DFT results

| crystal | symmetry | system | functional | remark | result | experiment |
|---|---|---|---|---|---|---|
| tetragonal Pt3Ag2 | I4/mmm | (110) facet, 3.9 Å film | TASK | doubtful | DOS near EF (about ±0.2 eV) 0.974 states/eV per atom | - |
| trigonal LiCaGaF6 | P312 | - | DFT (PBEsol) | without LO-TO splitting | top zone-centre optical mode 532 1/cm | - |
| cubic YbB12 | Fm-3m | (001) facet, 11.2 Å film | DFT (PBEsol) | - | work function 5.2 eV | YbB12 (phase not stated): work function = 4.2 eV (compact sample, effective value at 1900 K, thermionic emission) |
| Hf2TaSi2 | - | thin (100)-oriented layer, about 14 Å thick (on the ordered crystal's own axes) | rev-vdW-DF2 | - | DOS near EF (about ±0.2 eV) 0.699 states/eV per atom | - |
| CdZn3S2Se2 | Cm | - | r²SCAN+D4 | - | directional harmonic mean hole mass ⟨1/mh*⟩⁻¹ 0.349 m_e | - |
| triclinic Fe4P2O11 | P-1 | - | PBEsol+DMFT | not the ground state | largest lasting magnetic moment of any d shell in the paramagnetic regime 4.742 Bohr magnetons; maximum instantaneous local moment of a d shell 4.765 Bohr magnetons | - |
| rhombohedral Co3Ga2Al2 | R-3m | (0001) facet, 6.4 Å film | DFT (PBEsol) | - | DOS near EF (about ±0.2 eV) 0.694 states/eV per atom | - |
| tetragonal CrHfCN | P4/mmm | Pb_Hf, 1 in 8 | HISS | - | net magnetic moment of the simulation cell (spin only) 0.000 Bohr magnetons; maximum local spin moment 2.688 Bohr magnetons | - |
| orthorhombic MgPt4Ni3Pd | Fmm2 | - | EAM (force field) | - | vt (polycrystal) 1.965 km/s; Debye temperature ΘD from the average sound velocity 273.2 K | - |
| hexagonal YAlSi | P-62m | (10-10) facet, 6.0 Å film | HSE06 hybrid DFT | doubtful: it includes the strain energy of another functional's geometry | surface energy γ 1.1 J m-2 | - |
| B1 InN | - | Pd_In, 6.25% Pd | r2SCAN meta-GGA | - | a 4.643 Å; average distance from the dopant site to its 6 nearest neighbors 2.302 Å; atomic volume change ΔΩ/Ω0 -0.780 % | - |
| tetragonal Mg5CuNi2O8 | P4/mmm | neutral V_Mg (site 1 of 2), 32-atom cell | PBEsol+DMFT | - | largest lasting magnetic moment of any d shell in the paramagnetic regime 1.861 Bohr magnetons; maximum instantaneous local moment of a d shell 1.895 Bohr magnetons | - |
| Ta3Mo3CN3 | P4mm | V substituting for Mo (next to 2 N), 1 in 12 | HSE06 hybrid DFT | - | substitution energy -0.4 eV | - |
| tetragonal NdNiSb2 | P4/nmm | - | DFT (PBEsol) | - | maximum local spin moment 3.035 Bohr magnetons | - |
| monoclinic Y2Rh2Zn | C2/c | - | PET-OMat-S (machine-learned potential) | - | polycrystalline shear modulus in the Voigt-Reuss-Hill approximation 32.01 GPa; polycrystalline Young's modulus (Hill) 86.23 GPa; Poisson's ratio νH in the Hill approximation 0.347; longitudinal wave velocity of the polycrystalline aggregate 4.308 km/s; vt (polycrystal) 2.085 km/s; Debye temperature ΘD from the average sound velocity 255.9 K | - |
| tetragonal BaSrLa2Co4O10 | I4/mmm | - | DFT (PBEsol) | - | net spin moment 0.4 μ_B/atom | - |
| Sc4H11F | Cm | neutral H vacancy (site 7 of 11), 32-atom cell, from the pure elements | DFT-LDA | doubtful: it includes the strain energy of another functional's geometry | E_f 0.5 eV | - |
| Pb5S2I6 | C2/m | - | rVV10 | - | computed band-gap energy 1.7 eV | optical gap = 2.0 eV (single crystal, 298 K, approximate value, reflectance) |
| tetragonal ordered BeSe0.5Te0.5 | I-42d | (110) facet, 9.5 Å film | PBEsol+D3 | doubtful: it includes the strain energy of another functional's geometry | surface energy γ 0.7 J m-2 | - |
| tetragonal SrPdRuGe2 | I-4m2 | (100) facet, 4.2 Å film | HSE06 hybrid DFT | - | work function 3.9 eV | - |
| trigonal Ga2Al2P3Sb | P3m1 | - | r²SCAN+D3(BJ) | - | heat of formation -0.5 eV per atom | - |
| LaRuPdSi2 | I-4m2 | (100) surface, 10.3 Å film | r2SCAN meta-GGA | - | surface energy γ 1.6 J m-2 | - |
| AgBSe2 | - | Ge substituting for B in a sheet, 1 in 8 | r²SCAN+D3(BJ) | - | E_vac − E_CBM 4.9 eV | - |
| monoclinic Rb2PdCl4F2 | C2/m | Ni_Pd, 1 in 4 | RS-DDH | - | computed largest spacing between adjacent energy levels near the Fermi level 3.273 eV; computed highest occupied to lowest unoccupied eigenvalue gap 3.273 eV | - |
| Ca4RhPd3 | P4/mmm | neutral Rh-on-Pd antisite (site 1 of 3), 32-atom cell, from the pure elements | HSE06 hybrid DFT | doubtful: it includes the strain energy of another functional's geometry | E_f 0.8 eV | - |
| triclinic Y6RuI10 | P-1 | - | HSE06 hybrid DFT | - | a 7.728 Å; b 9.632 Å; unit-cell edge length c 9.720 Å | - |
| tetragonal Ti3RuZn2 | P4/mmm | (101) facet, 8.8 Å film | WC | - | work function 3.8 eV | - |
| Fe3Pt2Ni3 | Pmmm | neutral Fe vacancy (site 1 of 3), 32-atom cell, from the pure elements | DFT (PBEsol) | - | E_f 1.6 eV | - |
| monoclinic GeSi2C3 | Cm | B_Si (3-fold site), 1 in 12 | r²SCAN+SOC | - | substitution energy 1.2 eV | - |
| trigonal Ga4NP2As | P3m1 | - | r2SCAN meta-GGA | - | heat of formation -0.3 eV per atom | - |
| Cs3NbO8 | I-42m | neutral O vacancy (site 1 of 2), 24-atom cell, from the pure elements | r2SCAN meta-GGA | - | E_f -0.1 eV | - |
| orthorhombic ordered Cd0.5Zn0.5Se | Pmn21 | (100) facet, 6.2 Å film | DFT (PBEsol) | - | E_vac − E_CBM 3.9 eV | - |